Simulation summary

r²SCAN predicts that IrPtZn2 (P4/mmm) has a resistivity times mean free path along worst axis of 14.2 ×10⁻¹⁶ Ω m².

r²SCAN gives Ba5Ag2Au (C2/c) a plasma frequency of 1.57 eV, a rms Fermi velocity of 2.20 ×10⁵ m/s, a resistivity times mean free path of 46.2 ×10⁻¹⁶ Ω m², a lowest plasma frequency of 1.25 eV, a highest plasma frequency of 1.72 eV and a resistivity times mean free path along best axis of 38.6 ×10⁻¹⁶ Ω m².